Formula & Method & Remark & Result \\
\hline
Σ41 (338)[1-10] symmetric tilt grain boundary in bcc W & LAK + Landauer transport & the same calculation in r2SCAN missed its lab check & specific resistance 1.37 fΩ m²; mean electron reflection probability 50.5 %; Landauer conductance per area 0.3687 ×10¹⁵ S/m² \\
Σ49 (9-14)[11-2] symmetric tilt grain boundary in fcc Cu & PBEsol + Landauer transport & the same calculation in r2SCAN missed its lab check & specific resistance 0.151 fΩ m²; mean electron reflection probability 14.8 %; Landauer conductance per area 0.9822 ×10¹⁵ S/m² \\
asymmetric Σ3 [1-10] tilt grain boundary with (441)/(225) boundary planes in fcc Ir & LAK + Landauer transport & the same calculation in r2SCAN missed its lab check & specific resistance 0.289 fΩ m²; mean electron reflection probability (incident from the (441) grain) 36.0 %; mean electron reflection probability (incident from the (225) grain) 36.9 %; Landauer conductance per area 1.259 ×10¹⁵ S/m² \\
asymmetric 50.1° grain boundary (2 -3 0)/(-2 8 -7) (Σ39) in fcc Al & r2SCAN + Landauer transport & this method missed its lab check; a lower structure may exist & specific resistance 0.421 fΩ m²; mean electron reflection probability (incident from the (2 -3 0) grain) 36.5 %; mean electron reflection probability (incident from the (-2 8 -7) grain) 36.7 %; Landauer conductance per area 0.8707 ×10¹⁵ S/m² \\